With DFT (r2SCAN), we obtain for CdMnV2O6 (Pc) a magnetic moment of 0.00 μB per atom.

Calculations on Co2AlF9 (C2) with PBE+U yield a magnetic moment of 0.00 μB per atom.

Calculations on Zr2FeSe2S2 (Cm) ((001) biaxial strain, ε = +0.5%) with DFT-PBE yield a magnetic moment of 0.29 μB per atom.

Calculations on BaSrTiRuO6 (P4mm) (-1.5% biaxial strain in the (110) plane) with vdW-DF2 (remark: doubtful) yield a magnetic moment of 0.04 μB per atom.